DFT results

Task: estimate the PBEsol+D3(BJ) result for rhombohedral ordered Ba0.5Sr0.5O (space group R-3m) (biaxially strained by -4.5% in the (0001) plane).
Answer: low-frequency dielectric constant 29.7

Q: What does GLLB-SC give for vacancy-ordered double perovskite Cs2TeCl6 (space group Fm-3m) (-2% biaxial strain in the (001) plane) (remark: doubtful)?
A: The hole effective mass (harmonic mean over directions) is 2.183 m₀.

Task: estimate the LDA+U result for monoclinic TiSi3O8 (space group C2) (with the lattice vectors of GeSi3O8).
Answer: computed E_gap 4.35 eV

Task: estimate the DFT-PBE result for Hf3TiSi8 (space group C222) (+3% biaxial strain in the (001) plane).
Answer: D(E) averaged from about 0.4 eV below to about 0.4 eV above EF 0.359 states/eV per atom, strain energy 28.14 meV per atom and half-trace of the in-plane stress tensor (compression negative) 8.957 GPa

Task: estimate the DFT-r2SCAN result for monoclinic PtIr2TiSi4 (space group Pm).
Answer: computed E_gap 0.00 eV

Task: estimate the DFT-PBE result for rhombohedral CsGeCl3 (space group R3m) (+1.5% [1-100] uniaxial strain).
Answer: c-axis length 9.667 angstrom, mass density 3.061 g/cm3, mean nearest-neighbour distance 2.700 angstrom, shortest Cs–neighbor distance in the first coordination shell 3.869 angstrom, largest Cs–ligand distance in the first coordination shell 3.973 angstrom and mean transverse normal strain -0.425 %
As measured, unstrained CsGeCl3 (hexagonal) has a density of 3.15 g/cm³ (298 K).

Q: What does DFT-PBE give for W2MoN3 (space group R32) (R32 order with 58% unlike pairs) (remark: doubtful: it includes the strain energy of another functional's geometry)?
A: The total energy with respect to the R32 configuration with 67% unlike-atom pairs is -2.414 meV per atom.

Q: What does PET-OMat-S (machine-learned potential) give for Ge3Sn2C3 (space group P3m1)?
A: The cell volume per atom is 16.7 Å^3/atom.